Simulation summary

1. monoclinic Si₂H₇NS in #9, +1.5% biaxial strain in the (001) plane, other dimensions held: HSE06 theoretical smallest direct gap 4.077 eV
2. triclinic Ta₂V₂CrRh intermetallic in #2: r2SCAN+rVV10 V/N 14.6 Å^3/atom
3. cubic Be₅Fe intermetallic in #216, -3% uniaxial strain along [001]: PET-OMat-S (machine-learned potential) E_strained − E_unstrained 3.917 meV per atom, uniaxial stress (+ tensile, − compressive) -4.995 GPa
4. Sr2PdH4 in I4/mmm, on the lattice of Ca2PdH4: PET-MAD-S 1.6 (machine-learned potential) bulk modulus K 75 GPa